crystal  symmetry  system  functional  remark  result  expt.
Rh4Sb4SeS3  R3  +3% biaxial strain in the (0001) plane, other dimensions held  SevenNet-l3i5 (machine-learned potential)  -  strain energy per atom 23.91 meV/atom; ⟨σ∥⟩ (tension positive) 6.178 GPa  -
ScSH  P-6m2  -  PET-OMAD-S (machine-learned potential)  -  formation energy from the elements -1.51 eV/atom  -
CrMnB8  #10  -  SCAN  doubtful: it includes the strain energy of another functional's geometry  formation energy from the elements -0.26 eV/atom  -
Ti2CoO4  #227  -  BEEF-vdW  doubtful  calculated energy band gap 0.00 eV  -
quaternary Heusler CoFeCrGe  -  +1.6% (001) biaxial strain  GGA-PBEsol  -  mean atomic volume 11.3 Å3/atom  -
WFeO4Cl  #59  parallel spin configuration  rev-vdW-DF2  -  net magnetization 0.71 Bohr magnetons per atom  -
ordered NbSnS3.5Se0.5  #156  at 1 GPa  rVV10  -  mean atomic volume 21.6 Å3/atom  -
orthorhombic dichromium boride  -  -  GGA-PBEsol  -  density of electronic states g(E) within roughly 0.4 eV on either side of the Fermi level 0.808 states/eV per atom  -
Cu2LuMg  #123  -  HSE  -  formation energy from the elements -0.16 eV/atom  -
RuCoP2  #11  -  PBEsol+DMFT  -  highest long-lived on-site d-electron moment in the paramagnetic (PM) phase 0.088 μ_B; largest instantaneous d-shell magnetic moment 1.425 μ_B; quasiparticle mass enhancement factor m*/mb 1.177  -
Ga5H9  #107  -  G0W0+BSE  -  Eb (lowest direct exciton) 0.883 eV; lowest optically allowed excitonic transition energy 3.535 eV; spectral reflectance at 589 nm 11.13 %; index of refraction at 589 nm 2.001  -
PtMnO3  #148  -  RPA@r²SCAN  -  formation energy from the elements -1.14 eV/atom  -
ZnCd5Se5Te  #143  -  GGA-PBEsol  -  formation energy from the elements -0.53 eV/atom  -
Re2Ba6N6O  #148  -  MS-PBEl  doubtful: it includes the strain energy of another functional's geometry  formation energy from the elements -0.83 eV/atom  -
NiAs-type SnIr  -  -0.75% (11-20) biaxial strain  HSE  -  calculated energy band gap 0.00 eV  -
Cu15Pt  #187  -  r²SCAN  -  density of electronic states g(E) within roughly 0.4 eV on either side of the Fermi level 0.340 states/eV per atom  -
NbTaSnTe6  #8  -  rev-vdW-DF2  doubtful: it includes the strain energy of another functional's geometry  formation energy from the elements -0.26 eV/atom  -
ordered AlGaS2.5Se0.5  #5  (001) in-plane biaxial strain of +1.5%, no out-of-plane cell relaxation  r²SCAN  -  calculated Eg (direct) 1.651 eV  -
CuAu  #221  (001) in-plane biaxial strain of +2.4%, no out-of-plane cell relaxation  SG4  -  density of electronic states g(E) within roughly 0.2 eV on either side of the Fermi level 0.314 states/eV per atom; mean magnitude of the group velocity on the Fermi surface 10.53 10⁵ m/s; strain energy per atom 14.30 meV/atom; ⟨σ∥⟩ (tension positive) 6.852 GPa  -
GaPd6W  #123  +2% (100) biaxial strain  TM  -  density of electronic states g(E) within roughly 0.2 eV on either side of the Fermi level 0.704 states/eV per atom  -
Cs2RbTaS2Se2  P2  -  HSE  -  formation energy from the elements -1.32 eV/atom  -
Cd3Au4Hf2  #164  -  r²SCAN  -  formation energy from the elements -0.33 eV/atom  -
BaPb2Sc4O9  R-3m  -  r²SCAN  -  mean atomic volume 14.2 Å3/atom  -
Cr3Hf4C2N5  #160  -  SevenNet-0 (machine-learned potential)  -  mean atomic volume 10.6 Å3/atom  -
Ru2CaBGe2  #123  -  PET-OMAD-S (machine-learned potential)  without LO-TO splitting  highest-frequency Γ mode without LO–TO splitting 593 cm⁻¹  -
C8H12N4  #2  -  rVV10  doubtful  hole conductivity effective mass (directional harmonic mean) 7.378 m0  -
CuClI  P1  P1 order with 50% unlike pairs  GGA-PBEsol  -  mean atomic volume 26.2 Å3/atom  -
VTiGe  #139  +4.5% [100]/[001] shear strain  r²SCAN  -  density of electronic states g(E) within roughly 0.2 eV on either side of the Fermi level 0.529 states/eV per atom; strain energy per atom 8.372 meV/atom; τ 3.954 GPa  -
dimolybdenum carbide  #162  -  LDA (VWN)  -  density of electronic states g(E) within roughly 0.2 eV on either side of the Fermi level 0.662 states/eV per atom  -
Cu4CoHf  #216  -  HSE  -  density of electronic states g(E) within roughly 0.2 eV on either side of the Fermi level 0.407 states/eV per atom; spin polarization near EF -16.26 %; largest atomic spin magnetic moment 2.009 μ_B  -
Cr2AgScO8  #119  at 4 GPa  GGA-PBEsol  -  conduction-band effective mass 1.25 m0  -
chalcopyrite AGSe  -  -  GLLB-SC  -  calculated Eg (direct) 1.113 eV  band gap = 1.83 eV